We ran r2SCAN+rVV10 on CdAl₂SnO₆ (P3̄m1, trigonal) (remark: doubtful: it includes the strain energy of another functional's geometry) and found that its formation energy is -2.34 eV/atom.
We ran HSE on ZnHfO₃ (R3̄, rhombohedral) and found that its mean electron effective mass is 0.40 m_e.
When Hf₃Sn (Pm3̄m, cubic) is calculated with MACE-MPA-0 (machine-learned potential), the longitudinal speed of sound in a polycrystal is 3.813 km/s, the transverse speed of sound in a polycrystal is 1.823 km/s and the elastic Debye temperature is 218.7 K.
When alpha-stannous selenide (Pnma, orthorhombic) (+2.25% [010]/[001] shear strain) is calculated with r2SCAN+rVV10, the mean electron effective mass is 0.22 m_e.
We ran PBEsol+DMFT on dinickel germanide (Ni₂Ge) (P6̄2m, hexagonal) and found that its computed band gap is 0.00 eV.
When La4SbP2Se (P2/m) is calculated with MS0, the density of states within about 0.2 eV of the Fermi level is 0.296 states/eV per atom.
When Co₅Ru₄Ni (P3m1, trigonal) is calculated with MACE-MPA-0 (machine-learned potential), the formation energy is 0.13 eV/atom.
We ran r2SCAN+D4 on C₁₆H₃₀Si₂ (P1̄, triclinic) (at a pressure of 0.5 GPa) (remark: doubtful) and found that its mean electron effective mass is 6.29 m_e.
When Rh5Pt4 (I4/mmm) (+1.5% uniaxial strain along [110]) is calculated with r²SCAN, the volume is 14.5 Å³/atom.
We ran r²SCAN on Fe6CdSi (R-3m) and found that its volume is 12.6 Å³/atom.
When CsGeO₆Cl (P312, trigonal) (under uniaxial strain of -0.8% in the [112̄0] direction) is calculated with r2SCAN0, the computed smallest direct gap is 5.499 eV.
When half-Heusler HfPtPb is calculated with vdW-DF3-opt2 (remark: doubtful), the mean electron effective mass is 0.15 m_e.
We ran HSE on Ag₂SnSbSe₄ (P2/m, monoclinic) and found that its density of states within about 0.2 eV of the Fermi level is 0.168 states/eV per atom.
We ran WC on ZrRh₄Ga₃ (R3̄m, rhombohedral) (-2% (0001) biaxial strain) and found that its density of states within about 0.2 eV of the Fermi level is 0.524 states/eV per atom.
When Pd₆HfGe₄ (P6̄m2, hexagonal) is calculated with GGA-PBEsol, the bulk modulus is 172 GPa.
When CoAg4Cu5 (P3m1) is calculated with DFT-LDA (remark: doubtful: it includes the strain energy of another functional's geometry), the formation energy is 0.24 eV/atom.
When Au₂AgCu₂In (P3m1, trigonal) is calculated with WC, the density of states within about 0.2 eV of the Fermi level is 0.283 states/eV per atom.
We ran r2SCAN+SOC on Au₃Pd (I4/mmm, tetragonal) (same cell size and shape as Au₃Cu) (remark: doubtful) and found that its mean Fermi velocity is 9.755 10⁵ m/s.
When C₅H₁₃Cl₃N₂Zn (P2₁, monoclinic) is calculated with r2SCAN+D3(BJ), the mean electron effective mass is 1.15 m_e.
When Fe3Sn2 (R-3m) (at 4.5 GPa) is calculated with SevenNet-l3i5 (machine-learned potential), the volume is 15.6 Å³/atom.
We ran r²SCAN on GaBPAs (R3m, rhombohedral) (+2.4% equibiaxial strain in (0001), other strain components zero) and found that its lowest optical phonon at the zone centre (negative if imaginary) is 113.5 cm⁻¹.
We ran rev-vdW-DF2 on Ge6SnSe8 (R-3) (remark: doubtful) and found that its hole mass (harmonic mean over directions) is 1.115 m_e.
When Pb₃CdS₂Se₂ (R3m, rhombohedral) (-2.25% (112̄0) biaxial strain) is calculated with HSE, the volume is 25.7 Å³/atom.
We ran GFN1-xTB (tight binding) on Al4PAs3 (Amm2) and found that its volume is 21.5 Å³/atom.